First-principles data

Task: estimate the DFT (r2SCAN) result for La4As2SbP (space group P4/mmm).
Answer: alloy formation enthalpy from the P4/mmm parent compounds La₂AsSb and La₂AsP 26.44 meV/atom

Q: What does DFT (r2SCAN) give for ordered LaAs₀.₅Sb₀.₁₂₅P₀.₃₇₅ (space group I4/mmm)?
A: The alloy formation enthalpy from the P4/mmm parent compounds La₂AsSb and La₂AsP is 3.336 meV/atom.